* an isolated pair of neutral Mo and Ru atoms, lowest electronic state found, relative to the separate atoms: scalar-relativistic LDA (remark: not checked against measurements) pair potential V(r) at r = 0.3 Å 10888.3 eV, pair potential V(r) at r = 0.35 Å 7444.0 eV, pair potential V(r) at r = 0.4 Å 5217.7 eV, pair potential V(r) at r = 0.45 Å 3663.7 eV, pair potential V(r) at r = 0.5 Å 2655.1 eV, pair potential V(r) at r = 0.6 Å 1503.3 eV
* bare Ru(0001) surface, ordered monolayer of the thiol C8H18S (R-SH → RS* + ½ H2, R = octyl), 5.29 molecules per nm², 1 per cell: rev-vdW-DF2 (remark: not checked against measurements) monolayer formation energy per molecule from the uncoated substrate and the vapor (negative values favorable) -2.68 eV, reaction energy per unit area relative to the uncoated surface and gas-phase molecules (negative = favorable) -14.2 eV/nm², substrate work function before coating 5.34 eV
* Mo (molybdenum) [Im-3m], suspended (110)-oriented film, 0.67 nm in thickness,, 3 atomic layers, with 7.1 H atoms/nm² adsorbed in an ordered layer on the top face: RPBE on rescaled r2SCAN geometries (remark: this method missed its lab check on elements' work functions) (Φ_top + Φ_bottom)/2 4.47 eV
* nitrogen vacancy near the Si2N2O/Si(001) interface, 0.2 Å into the Si from interface 1, total charge +1, reaction: the N vacancy + H2 → 2 H on its cations: HSE06 + transition-state theory with a kT/h prefactor (remark: one path at one site in one model; not checked against measurements) common logarithm of the forward rate coefficient in s⁻¹, with zero-point correction, at 125 °C 0.1, common logarithm of the forward rate coefficient in s⁻¹, with zero-point correction, at 400 °C 5.6, log10 of the ZPE-corrected reverse rate constant in s⁻¹ at 125 °C -18.0, log10 of the ZPE-corrected reverse rate constant in s⁻¹ at 400 °C -5.1
* the gas-phase dissociative electron attachment e⁻ + Ru(O2CH)3 → Ru(O2CH)2 + O2CH⁻: B2GP-PLYP-D3(BJ)//ωB97X-D3(BJ) (remark: not checked against measurements) minimum energy thermochemically required for the reaction at 0 K -0.21 eV
* Q³ α-cristobalite SiO2(101) surface (4.9 SiOH nm⁻²), gain peak (mostly the O-H stretch of OH bonded to Hf and Si) in the infrared difference spectrum (after less before, reacting groups only, field normal to the surface, 20 cm-1 line width) of the step O-HfCl3* + NH3 → O-HfCl2(NH2)* + HCl (earlier: HfCl4 binds at O-H and loses Cl as HCl), 1.6 nm² cell: r2SCAN+rVV10 (remark: such values missed their lab check in r2SCAN+rVV10; the product may have lower forms) wave number (harmonic) 3664 cm-1
* rutile stannic oxide [P4_2/mnm], nitrogen-tantalum pair (NO–TaSn), charge 0, atom: N with 1 Ta at 1.89 Å and 2 Sn at 2.06 to 2.09 Å, part of the defect: PBEsol ΔSCF on r2SCAN geometries (remark: such values missed their lab check) N 1s BE shift referenced to the nitrogen-on-oxygen defect with charge -1 0.84 eV
* beta-silicon nitride, interstitial tantalum atom (Ta_{i}), charge +3, spin 1, about S6 symmetry, nucleus: Ta with 6 N at 2.34 Å, part of the defect and with the most spin: DD-PBE0 on HSE06 geometries (remark: transition-metal guests' couplings missed their lab check; much of the isotropic part may be the PAW potential's error; the PAW potential made test molecules' isotropic parts too large; the orbital term is left out, and may be large; the isotropic part lacks core polarization) isotropic part a_iso of the ¹⁸¹Ta hyperfine tensor -521 MHz